r2SCAN predicts that C4 Pt1 Ti6 (space group Cmcm) has an optical dielectric constant (real part, 633 nm) of 5.3 and a dielectric loss factor ε″ at 633 nm wavelength of 15.

r2SCAN gives Pd2 Sn4 Sr3 (space group C2/m) an optical dielectric constant (real part, 633 nm) of 1.5 and a dielectric loss factor ε″ at 633 nm wavelength of 29.

r2SCAN gives Ca2 Mg5 Y1 (space group I4/mmm) an optical dielectric constant (real part, 633 nm) of -10 and a dielectric loss factor ε″ at 633 nm wavelength of 15.

r2SCAN gives Cu3 Pd4 Pt1 (space group Pmma) an optical dielectric constant (real part, 633 nm) of -12 and a dielectric loss factor ε″ at 633 nm wavelength of 20.

r2SCAN gives Au1 Mo1 Ti3 (space group Cmcm) an optical dielectric constant (real part, 633 nm) of -0.81 and a dielectric loss factor ε″ at 633 nm wavelength of 33.

r2SCAN predicts that Ca2 Ge6 Sr1 (space group P6/mmm) has an optical dielectric constant (real part, 633 nm) of -3.4 and a dielectric loss factor ε″ at 633 nm wavelength of 22.

r2SCAN gives As4 La3 Rh7 (space group C2/m) an optical dielectric constant (real part, 633 nm) of 2.3 and a dielectric loss factor ε″ at 633 nm wavelength of 21.

r2SCAN predicts that rocksalt PdH has an optical dielectric constant (real part, 633 nm) of -6.0 and a dielectric loss factor ε″ at 633 nm wavelength of 10.

r2SCAN predicts that C1 P2 Sc6 Se3 (space group C2/m) has an optical dielectric constant (real part, 633 nm) of 10 and a dielectric loss factor ε″ at 633 nm wavelength of 4.4.

r2SCAN gives Ir1 Nb1 Pd1 (space group Cmcm) an optical dielectric constant (real part, 633 nm) of 13 and a dielectric loss factor ε″ at 633 nm wavelength of 30.

r2SCAN predicts that BaSr3Zn8 (space group P3m1) has an optical dielectric constant (real part, 633 nm) of -4.2 and a dielectric loss factor ε″ at 633 nm wavelength of 21.

r2SCAN gives Au3 Ru1 Y4 (space group P4/mmm) an optical dielectric constant (real part, 633 nm) of -2.4 and a dielectric loss factor ε″ at 633 nm wavelength of 11.